crystal & symmetry & case & method & result \\
\hline
orthorhombic Zr₄NiPd₃Sb₄ & Fmm2 & - & r2SCAN+rVV10 & heat of formation -0.52 eV atom⁻¹ \\
trigonal CdZnS₂ & P3m1 & +2% equibiaxial strain in (0001), other strain components zero & PBE0@PBE & calculated E_g^dir 3.083 eV \\
Cu2HfSSe2 & C2/m & - & DFT-PBEsol & m_e* 1.01 m_0 \\
InGaB2As4 & P1 & - & DFT-r2SCAN & orientationally averaged effective hole mass (harmonic average) 0.140 m_0 \\